Simulation summary

Within r2SCAN, the (011) surface of La4Pd3Ga in Pmm2 (ending in La over Ga and, on the other side, ending in La over Pd, Pd, La and La) is found to have a γ_avg of 1.13 J/m2 and a mean tensile surface stress averaged over in-plane directions of 0.2 N/m.

A fluorine dopant on an oxygen site in rhodium sesquioxide(II) (growth environment most conducive to this defect, lattice site 4c (0, 0.55, 0.25)) was studied in r²SCAN with HSE06 band edges, where its defect formation energy at the valence band maximum (q = +1) equals -0.24 eV and its defect formation energy at the valence band maximum (q = 0) equals 2.24 eV.

S on Se's site in Zn3SeS2 in Cc (in the growth that favours it most) was studied in r²SCAN with HSE06 band edges, where its ΔHf (EF = E_VBM + Eg/2) equals 0.04 eV.

Within HSE06, a tungsten dopant on a vanadium site in strontium pyrovanadate in C2/m is found to have a (0/1+) charge transition level above the VBM of 3.59 eV and a (0/1+) charge transition level below the CBM of 1.31 eV.

Within r²SCAN+rVV10 with HSE06 band edges, a tellurium self-interstitial in ordered Hg0.25Cd0.75Te in P-43m is found to have a no. of unpaired e⁻ (charge +2) of 0.00, a no. of unpaired e⁻ (charge +1) of 1 and a no. of unpaired e⁻ (charge 0) of 0.00.

Within HSE06, the beta-lithium metatitanate (001) surface (terminated by a half-occupied layer of Li over 3 O, from the bulk band edges) is found to have a valence band maximum below the vacuum level of 5.03 eV.

An oxygen vacancy defect in bismuth tetroxide in C2/c (Wyckoff site 8f, x = 0.09, y = 0.08, z = 0.98, chemical potentials fixed by the decomposition phases) was studied in r²SCAN with HSE06 band edges (remark: further charges may be stable), where its defect formation energy at the valence band maximum (q = +2) equals -1.71 eV, its defect formation energy at the valence band maximum (q = +1) equals -0.32 eV, its defect formation energy at the valence band maximum (q = 0) equals 1.04 eV, its defect formation energy at the valence band maximum (q = -1) equals 3.31 eV and its defect formation energy at the valence band maximum (q = -2) equals 5.21 eV.

An indium-on-tellurium antisite in In6TeO12 in R-3 was studied in r²SCAN with HSE06 band edges (remark: further charges may be stable), where its no. of unpaired e⁻ (charge 0) equals 3, its no. of unpaired e⁻ (charge -1) equals 2, its no. of unpaired e⁻ (charge -2) equals 1 and its no. of unpaired e⁻ (charge -3) equals 0.00.

K on Ag's site in K3Ag3As2 in R-3m (in the growth that favours it most) was studied in r²SCAN+rVV10 with HSE06 band edges, where its defect formation energy at the valence band maximum (q = +1) equals 1.33 eV and its defect formation energy at the valence band maximum (q = 0) equals 1.58 eV.

Within HSE06, a random substitutional alloy of CuInxSc1−xO2 (x = 0.1) in R-3m is found to have a bandgap to the lowest conduction state at the zone-edge wave vector (0.5, 0, 0.5) of 3.65 eV.

Within r²SCAN with HSE06 band edges, interstitial Cl in La(CN2)Cl in P21/m (in equilibrium with the phases into which the crystal would decompose) (remark: further charges may be stable) is found to have a ΔHf (EF = E_VBM + Eg/2) of 4.87 eV.

Within HSE06, a defect pair of a sulfur dopant on a nitrogen site and a lithium dopant on an aluminum site in aluminum nitride (remark: shallow levels aren't counted) is found to have a most positive stable charge state of 2 e and a most negative stable charge state of -1 e.

A neutral Al vacancy in Zr4Al3 in P6/mmm (Al-rich) was studied in r2SCAN, where its energy of formation with atoms fixed at their unrelaxed positions equals 3.20 eV and its total magnetic moment change ΔM equals 0.0 Bohr magnetons.

Within r2SCAN, the SnCoDy (001) surface in Pnma (terminated by Dy over Sn) is found to have an electron work function of 2.35 eV.

the chromium tritelluride (100) surface in P21/c (terminated by Te over 2 Te) was studied in r²SCAN+rVV10, where its surface energy per unit area equals 0.17 J/m2.

The (100) surface of Mg2SiSe4 in Pnma (ending in Mg over 2 Se) was studied in r2SCAN, where its offset of occupied surface levels above the VB edge equals 0.39 eV and its half the trace of the surface stress tensor (tensile positive) equals -0.9 N/m.

the melilite-type Be2LiNa2F7 (100) surface (terminated by F over Na, from the bulk band edges) was studied in HSE06, where its electron affinity (EA) equals 1.39 eV.

Within r2SCAN, InIrCoZr in F-43m is found to have an abs(m_spin) on Co (SOC) of 1.61 Bohr magnetons.

A random substitutional alloy of CaxSr1−xSnO3 (x = 0.75) in Pnma was studied in HSE06, where its calculated Eg (with SOC) equals 3.98 eV, its calculated direct band gap equals 4.21 eV and its calculated band gap bowing parameter equals 0.23 eV.

Within r²SCAN+rVV10, Sb4S3 in R-3m is found to have a Fermi-level density of states g(EF) in the presence of SOC of 0.09 per eV per atom.

A defect pair of a nitrogen-on-boron antisite and a beryllium dopant on a boron site in h-boron nitride in P63/mmc was studied in HSE06, where its total magnetisation (charge state +1) equals 0 Bohr magnetons, its total magnetisation (charge state 0) equals 1 Bohr magnetons and its total magnetisation (charge state -1) equals 0 Bohr magnetons.

Within r²SCAN with HSE06 band edges, an iron dopant on a copper site in WCu2O4 in P-1 (crystallographic site 2i, (x, y, z) = (0.22, 0.7, 0.4)) is found to have a ZPL position for hole capture by a center of charge 0 of 1.55 eV, a lattice relaxation energy for hole capture by the 0 charge state of 0.25 eV, an average phonon energy ⟨ħω⟩ for hole trapping at a defect of charge 0 of 70 meV, a S (Huang–Rhys, lower bound) for h⁺ capture at q = 0 of 3.5, a ΔEb (classical, nonradiative hole capture, q = 0) of 1.75 eV and an emission peak energy for radiative hole capture in charge state 0 of 1.31 eV.

A defect pair of interstitial oxygen and interstitial carbon in silicon was studied in HSE06, where its total magnetisation (charge state +1) equals 1 Bohr magnetons and its total magnetisation (charge state 0) equals 0 Bohr magnetons.

Within r2SCAN, the Ta2ZnN4 (110) surface in Fd-3m (terminated by a half-occupied layer of Ta over N) is found to have a half the trace of the surface stress tensor (tensile positive) of -1.1 N/m.